{"formula": "amorphous InGaZnO4", "case": "O atom (bonded to 3 In and 1 Zn; 3.09 Å from the defect) at an O vacancy holding two H (charge 0; as two H on metals; the missing O was bonded to 1 In, 1 Ga and 1 Zn; nearest metals Ga at 1.8 Å, Zn at 2.2 Å, In at 2.3 Å, Zn at 2.8 Å and Ga at 3.6 Å)", "xc": "r2SCAN", "remark": "such values missed their lab check; a learned potential made the glass; includes a lasting rearrangement of the glass", "quadrupole coupling C_Q of ¹⁷O [MHz]": -3.53, "field-gradient asymmetry η": 0.69}
{"formula": "amorphous In-Ga oxide (In:Ga = 3:1)", "case": "O atom (bonded to 4 In; 3.21 Å from the defect) at an O vacancy (charge 0; the missing O was bonded to 4 In; nearest metals In at 1.9 Å, In at 2.1 Å, In at 2.3 Å, In at 3.0 Å and Ga at 3.2 Å)", "xc": "HSE06 on r²SCAN geometries", "remark": "such values missed their lab check; a learned potential made the glass; it may ionize in a larger cell", "quadrupole coupling C_Q of ¹⁷O [MHz]": 2.66}
{"formula": "amorphous Ga2O3", "case": "O atom (bonded to 4 Ga; 3.92 Å from the defect) at an O vacancy holding one H (charge +1; as H on metal; the missing O was bonded to 4 Ga; nearest metals Ga at 1.8 Å, Ga at 2.1 Å, Ga at 2.2 Å, Ga at 2.3 Å and Ga at 3.4 Å)", "xc": "r2SCAN", "remark": "such values missed their lab check; a learned potential made the glass; the sign means little, as η is near 1", "quadrupole coupling C_Q of ¹⁷O [MHz]": 2.08, "field-gradient asymmetry η": 0.99}